Formula	Space group	Theory	Remark	Maximum zone-center phonon frequency (no LO-TO splitting) [cm^-1]
ScGe2SbS5	P3m1	LDA	without LO-TO splitting	336
SnSi2O6	C2	rigid-ion Morse (force field)	without LO-TO splitting	1009
Sr2InSbO6	P4/mmm	MACE-MPA-0+D3(BJ) (machine-learned potential)	without LO-TO splitting	733
Al4TeSeS2	R3m	SevenNet-0+D3(BJ) (machine-learned potential)	without LO-TO splitting	456